r2SCAN+rVV10 predicts that Ba2Ca2Bi2Se [I4/mmm] has an occupation n_4p per Se atom of 5.4 and a band center ε_4p − E_VBM of occupied Se states of -3.68 eV. r2SCAN meta-GGA gives Bi2MoO8Pa [Cmmm] an occupation n_5f per Pa atom of 1.5, a band center ε_5f − E_VBM of occupied Pa states of -3.48 eV, an occupation n_4d per Mo atom of 3.6, a band center ε_4d − E_VBM of occupied Mo states of -4.51 eV, an occupation n_2p per O atom of 4.8 and a band center ε_2p − E_VBM of occupied O states of -3.99 eV. r2SCAN meta-GGA predicts that MoGa [P4/nmm] has an occupation n_4d per Mo atom of 5.3, a mean energy of the filled molybdenum 4d states measured from the Fermi level of -2.36 eV, an occupation n_4s per Ga atom of 1.0, a mean energy of the filled gallium 4s states measured from the Fermi level of -6.69 eV, an occupation n_4p per Ga atom of 2.1 and a mean energy of the filled gallium 4p states measured from the Fermi level of -3.71 eV. r2SCAN+rVV10 predicts that C9H10N4O2S [P-1] has an occupation n_2p per C atom of 2.5, a band center ε_2p − E_VBM of occupied C states of -5.45 eV, an occupation n_1s per H atom of 0.6, a band center ε_1s − E_VBM of occupied H states of -5.67 eV, an occupation n_2p per O atom of 4.6 and a band center ε_2p − E_VBM of occupied O states of -3.03 eV. r2SCAN+U+rVV10 predicts that V3SI7 [Cm] has an occupation n_3d per V atom of 3.6, a band center ε_3d − E_VBM of occupied V states of -1.84 eV, an occupation n_3p per S atom of 4.7, a band center ε_3p − E_VBM of occupied S states of -2.68 eV, an occupation n_5p per I atom of 5.3 and a band center ε_5p − E_VBM of occupied I states of -2.26 eV. r2SCAN meta-GGA gives NbTa3Ti2 [P21/m] an occupation n_3d per Ti atom of 2.8, a mean energy of the filled titanium 3d states measured from the Fermi level of -1.23 eV, an occupation n_5d per Ta atom of 4.1, a mean energy of the filled tantalum 5d states measured from the Fermi level of -1.67 eV, an occupation n_4d per Nb atom of 4.4 and a mean energy of the filled niobium 4d states measured from the Fermi level of -1.61 eV. r2SCAN meta-GGA predicts that osmium ditelluride [Pa-3] has an occupation n_5d per Os atom of 7.3, a mean energy of the filled osmium 5d states measured from the Fermi level of -1.77 eV, an occupation n_5s per Te atom of 1.8, a mean energy of the filled tellurium 5s states measured from the Fermi level of -11.72 eV, an occupation n_5p per Te atom of 4.0 and a mean energy of the filled tellurium 5p states measured from the Fermi level of -3.70 eV. r2SCAN meta-GGA predicts that KNbS2 [P63/mmc] has an occupation n_3p per K atom of 6.0, a band center ε_3p − E_VBM of occupied K states of -15.89 eV, an occupation n_4d per Nb atom of 4.2, a band center ε_4d − E_VBM of occupied Nb states of -3.29 eV, an occupation n_3p per S atom of 4.7 and a band center ε_3p − E_VBM of occupied S states of -4.33 eV. r2SCAN+rVV10 gives BiCuTe2 [P2/m] an occupation n_6s per Bi atom of 2.0, a band center ε_6s − E_VBM of occupied Bi states of -11.05 eV, an occupation n_6p per Bi atom of 2.6, an occupation n_3d per Cu atom of 9.8, a band center ε_3d − E_VBM of occupied Cu states of -2.42 eV and an occupation n_5s per Te atom of 1.8. r2SCAN meta-GGA predicts that Fe2Co5Ge [Pbam] has an occupation n_4p per Ge atom of 3.3 and a mean energy of the filled germanium 4p states measured from the Fermi level of -4.88 eV. r2SCAN meta-GGA predicts that Ga4Ir5Sc [P4/mmm] has an occupation n_4p per Ga atom of 2.2 and a mean energy of the filled gallium 4p states measured from the Fermi level of -5.16 eV. r2SCAN+rVV10 gives H8N2O13P4Ti [P-1] an occupation n_2p per N atom of 4.2, a band center ε_2p − E_VBM of occupied N states of -6.16 eV, an occupation n_1s per H atom of 0.5, a band center ε_1s − E_VBM of occupied H states of -6.28 eV, an occupation n_3d per Ti atom of 1.9 and a band center ε_3d − E_VBM of occupied Ti states of -3.87 eV.